PBEsol predicts that HfTi2N3 (P21/m) has a cell parameter a of 5.293 angstrom, a length of lattice vector b of 3.058 angstrom, a lattice parameter c of 7.457 angstrom, a D$_{calc}$ of 8.702 g/cm^3, a mean nearest-neighbour distance of 2.114 angstrom and a lattice parameter β (conventional cell) of 90.22 deg.